Calculated properties

With PBEsol on HSE06 geometries, we obtain for the F-La pair (FO–LaHf) in ferroelectric orthorhombic HfO$_{2}$ (charge -1, spin 1/2, on the O site with 3 Hf at a mean 2.10 Å, about C1 symmetry, nucleus: F with 2 Hf at 2.15 to 2.17 Å and 1 La at 2.47 Å, part of the defect, 2.15 Å from the atom with the most spin) (remark: this charge is never the stable one; the electron may be partly the host's own) a Voronoi atomic spin population ρ of 0.007 electrons. With PBEsol on HSE06 geometries, we obtain for Os at the Si position (OsSi) in 4H-SiC (4H polytype, charge +1, spin 1/2, on the quasi-cubic site of Si, about Cs symmetry, nucleus: Si with 4 C at 1.87 to 1.91 Å, 3.09 Å from the atom with the most spin, mean of 2 alike) a Voronoi atomic spin population ρ of 0.019 electrons.